DFT results

| compound | space group | system | method | remark | result | observed |
|---|---|---|---|---|---|---|
| rhombohedral intermetallic Ba2SrZn2Ga2 | R-3m, No. 166 | neutral Sr vacancy, 28-atom host supercell, chemical potentials taken from the elemental phases | HSE06 | doubtful: it includes the strain energy of another functional's geometry | defect formation enthalpy ΔHf 3.05 eV | - |
| orthorhombic intermetallic Ni5AlIn2 | Cmmm, No. 65 | - | PBEsol | - | calculated bandgap 0.00 eV | - |
| tetragonal La2TiZnAs2O2 | P-4m2, No. 115 | - | PBEsol | - | electronic DOS in a window of about ±0.4 eV centered on the Fermi energy 0.514 states/eV per atom | - |
| hexagonal LiBa2CuP2 (lithium barium copper phosphide) | P-6m2, No. 187 | (11-20) slab, thickness t = 4.3 Å | HSE06 | - | ionisation energy 2.49 eV | - |
| geikielite (MgTiO3) | R-3 | (10-11) surface, 8.3 Å film | HSE06 | - | calculated minimum direct energy gap 5.196 eV | bulk MgTiO3 (geikielite, R-3): band gap = 3.7 eV |
| YbAu2 | I4/mmm | (110) surface, 7.8 Å film | SG4 | 4f levels left out | calculated bandgap 0.00 eV | - |
| hexagonal Ba2AgAuAs2 (barium silver gold arsenide) | P-6m2, No. 187 | - | PBEsol | - | bulk modulus K 56 GPa | - |
| cubic AgS2 (silver sulfide) | Pa-3, No. 205 | - | HISS+SOC | - | electronic DOS in a window of about ±0.4 eV centered on the Fermi energy 0.394 states/eV per atom | - |
| (10-10)-oriented trigonal AlGeO3 surface | P-31m, No. 162 | thickness t = 8.4 Å | WC | - | conduction band minimum below the vacuum level 3.59 eV | - |
| Sr2Ca2SbBiO | I4mm | - | r2SCAN | - | a 4.811 Å; c-axis length 17.09 Å; crystal density 5.056 g/cc; mean nearest-neighbour distance 2.784 Å; smallest interatomic separation 2.406 Å | - |
| Sr2SeBr2 | - | Te replacing Br in a sheet, 1/14 substitution | LDA | doubtful: it includes the strain energy of another functional's geometry | substitutional energy 3.70 eV | - |
| orthorhombic Ga5AlP6 (gallium aluminum phosphide) | Pmm2, No. 25 | Se replacing P (site 1 of 4), 1/12 substitution | WC | - | substitutional energy 0.63 eV | - |
| tetragonal intermetallic Pd10AgAu | P4/mmm, No. 123 | - | PET-OMat-S (machine-learned potential) | - | energy of mixing ΔE_mix (reference states: Pd5Au and Pd5Ag, both in space group P4/mmm) -3.860 meV/atom | - |
| orthorhombic NbMoSe4 (niobium molybdenum selenide) | Pmma, No. 51 | - | optB88-vdW | - | cell volume per atom 22.0 Å^3/atom | - |
| Te2Se | - | neutral Te vacancy (6-fold site) in a sheet, Se-rich limit, 48-atom supercell | r2SCAN | - | defect formation enthalpy ΔHf 0.63 eV | - |
| CaRhGa3 | I4mm | Si substituting for Ga (8-fold site), 1 in 15 | TM | - | electronic DOS in a window of about ±0.4 eV centered on the Fermi energy 0.478 states/eV per atom | - |
| La8As3PS4 | R-3m | Te substituting for S (site 2 of 2), 1 in 8 | HISS | - | electronic DOS in a window of about ±0.4 eV centered on the Fermi energy 0.308 states/eV per atom | - |
| (100)-oriented tetragonal CaCu2GeSe4 surface | I-42m, No. 121 | thickness t = 12.2 Å | HSE06 | - | surface energy 0.59 J m⁻² | - |
| hexagonal GdInO3 (gadolinium indium oxide) | P63cm, No. 185 | F replacing O (site 4 of 4), 1/18 substitution | r2SCAN | - | substitutional energy -0.26 eV | - |
| tetragonal SnS (tin sulfide) | P4/nmm, No. 129 | - | r2SCAN | doubtful: it relaxed to a cell whose proportions differ from the given one's by over 8% | formation enthalpy -0.45 eV/atom | SnS (Pnma): formation enthalpy = -100 kJ/mol (298 K) |
| tetragonal CaSc2O4 (calcium scandium oxide) | I41/amd, No. 141 | S replacing O, 1/16 substitution | PBEsol | - | substitutional energy 3.20 eV | - |
| BaZnBiSb | I4/mmm | (100) surface, 4.5 Å film | HISS | - | ionisation energy 4.67 eV | - |
| (001)-oriented monoclinic intermetallic Fe2Co3Pt4 surface | C2/m, No. 12 | thickness t = 22.5 Å | r2SCAN | - | electronic DOS in a window of about ±0.2 eV centered on the Fermi energy 0.562 states/eV per atom; spin polarization P close to the Fermi level -52.71 %; highest spin magnetic moment among all atomic sites 3.343 μ_B | - |
| monoclinic Mn2Al3Si2 (manganese aluminum silicide) | Cm, No. 8 | (010) slab, thickness t = 6.0 Å | r2SCAN | doubtful | electronic DOS in a window of about ±0.2 eV centered on the Fermi energy 0.356 states/eV per atom; spin polarization P close to the Fermi level -25.56 %; highest spin magnetic moment among all atomic sites 3.640 μ_B | - |